harmonic transition-state theory on rev-vdW-DF2 run on CF3* dissociation to CF2* + F* at the (0001) surface of ruthenium (remark: this method missed its lab check on barriers) finished: log10 of the rate constant of the forward reaction in s⁻¹ at 200 °C = 11.8, log10 of the rate constant of the forward reaction in s⁻¹ at 300 °C = 12.0, log10 of the rate constant of the forward reaction in s⁻¹ at 400 °C = 12.1, log10 of the reverse rate constant in s⁻¹ at 300 °C, per site at unit coverages = 6.7
harmonic transition-state theory on RPBE//rev-vdW-DF2 run on bimolecular surface reaction of MoOCl4 and Si(CH3)3 adsorbates to MoOCl3 and SiCl(CH3)3 adsorbates on the (110) face of molybdenum (remark: the barrier may be far too high, as the path may not begin at the reactant's lowest pose; only an estimate, as no saddle converged) finished: log10 of the forward rate constant in s⁻¹ at 200 °C, per site at unit coverages = -6.6, log10 of the forward rate constant in s⁻¹ at 300 °C, per site at unit coverages = -2.9, log10 of the forward rate constant in s⁻¹ at 400 °C, per site at unit coverages = -0.4, log10 of the reverse rate constant in s⁻¹ at 300 °C, per site at unit coverages = -2.7